{"compound": "ordered In₀.₆Ga₀.₄Te", "space_group": "C2/m", "method": "DFT-PBEsol", "enthalpy of formation [eV atom⁻¹]": -0.25}
{"compound": "Mg₂Ni₃B", "space_group": "R-3m", "system": "Al atom occupying a Ni lattice site, site fraction 1/12", "method": "DFT-HSE06", "N(E) within ~0.4 eV of EF [states/eV per atom]": 0.261}
{"compound": "PbO (lead(II) oxide)", "space_group": "P4/nmm", "system": "Rh atom occupying a Pb lattice site, site fraction 1/16", "method": "rVV10", "substitution energy [eV]": 2.29}
{"compound": "Y₂Ga₄ScAlN₈", "space_group": "Amm2", "method": "PET-OMAD-S (machine-learned potential)", "enthalpy of formation [eV atom⁻¹]": -0.99}